With r²SCAN+rVV10, we obtain for the NbAu2 (11-20) [P6/mmm]/Bi2OS2 (001) [P4/nmm] interface (remark: this method failed a lab check: work of separation) a work of separation of 1.91 J/m^2.